Calculated properties

r²SCAN+U run on Fr2SrV4O12 (P4/mmm) finished: enthalpy of formation = -2.6 eV/atom
DFT-r2SCAN run on rutile magnesium difluoride (P4₂/mnm, #136) finished: enthalpy of formation = -3.8 eV/atom [measured: formation enthalpy = -1120 kJ/mol (298 K)]
DFT-r2SCAN run on khatyrkite (copper dialuminide) finished: enthalpy of formation = -0.2 eV/atom [measured: formation enthalpy = -9.75 kcal/mol (298 K)]
DFT-r2SCAN run on Sr₃P₃N₇ (P2/c, #13) finished: enthalpy of formation = -1.2 eV/atom
r²SCAN+U run on NiPt₃O₆ (Cmmm, #65) finished: enthalpy of formation = -0.8 eV/atom
DFT-r2SCAN run on RbLaMo₂O₈ (P4/nnc, #126) finished: enthalpy of formation = -2.6 eV/atom
DFT-r2SCAN run on SrGe(BO₃)₂ (R3̄, #148) finished: enthalpy of formation = -2.6 eV/atom
r²SCAN+rVV10 run on Sb3Te2S (P-3m1) finished: enthalpy of formation = -0.2 eV/atom
DFT-r2SCAN run on MgCd4O5 (I-4) finished: enthalpy of formation = -1.5 eV/atom
DFT-r2SCAN run on Zn₂O(SO₄) (C2/m, #12) finished: enthalpy of formation = -1.6 eV/atom
DFT-r2SCAN run on Bi₂O₃ (bismuth sesquioxide) (P6₃mc, #186) finished: enthalpy of formation = -1.2 eV/atom [measured: Bi2O3 (monoclinic, P21/c): formation enthalpy = -574 kJ/mol (298 K)]
r²SCAN+rVV10 run on KLaS₂ (potassium lanthanum sulfide) (R3̄m, #166) finished: enthalpy of formation = -2.2 eV/atom
r²SCAN+rVV10 run on CdIn4As4Se (R3m) finished: enthalpy of formation = -0.4 eV/atom
DFT-r2SCAN run on CaRu₂P₂ (I4/mmm, #139) finished: enthalpy of formation = -1.0 eV/atom
DFT-r2SCAN run on wadeite-type Rb₂SnSi₃O₉ finished: enthalpy of formation = -2.7 eV/atom
r²SCAN+U run on beta-cobaltous sulfate finished: enthalpy of formation = -1.6 eV/atom [measured: formation enthalpy = -867.9 kJ/mol (298 K)]
r²SCAN+rVV10 run on RhSeF (P3m1, #156) finished: enthalpy of formation = -1.1 eV/atom
DFT-r2SCAN run on Ag₆SeF₁₂ (R3̄, #148) finished: enthalpy of formation = -1.4 eV/atom
DFT-r2SCAN run on Y₂Rh₃Si₅ (C2/c, #15) finished: enthalpy of formation = -1.0 eV/atom
DFT-r2SCAN run on NdCoC2 (Cc) finished: enthalpy of formation = -0.3 eV/atom
DFT-r2SCAN run on alpha-hafnium oxyphosphate (C2/m, #12) finished: enthalpy of formation = -3.1 eV/atom
DFT-r2SCAN run on orthorhombic potassium cadmium trifluoride (Pnma, #62) finished: enthalpy of formation = -2.7 eV/atom
r²SCAN+rVV10 run on Fe2VSe4 (C2/m) finished: enthalpy of formation = -0.6 eV/atom
DFT-r2SCAN run on YCu₃(OH)₆Cl₃ (P3̄m1, #164) finished: enthalpy of formation = -1.4 eV/atom
r²SCAN+U run on CaMnTeO₆ (P312, #149) finished: enthalpy of formation = -2.1 eV/atom
DFT-r2SCAN run on Ba₃B₂N₄ (barium nitridoborate) (P2₁2₁2₁, #19) finished: enthalpy of formation = -1.2 eV/atom
DFT-r2SCAN run on RuO(PO₄) (C2/c, #15) finished: enthalpy of formation = -1.7 eV/atom
r²SCAN+rVV10 run on ZnCl2 (I-42d) finished: enthalpy of formation = -1.4 eV/atom [measured: formation enthalpy = -415.3 kJ/mol (α, 298 K)]
r²SCAN+rVV10 run on SbN₂F₅ (Immm, #71) finished: enthalpy of formation = -1.8 eV/atom
DFT-r2SCAN run on HfCu₂P₂ (P3̄m1, #164) finished: enthalpy of formation = -0.7 eV/atom
DFT-r2SCAN run on Ca₂MgN₂ (P2₁/c, #14) finished: enthalpy of formation = -0.9 eV/atom
r²SCAN+U run on Ba2CoSbO6 (I4/mmm) finished: enthalpy of formation = -2.3 eV/atom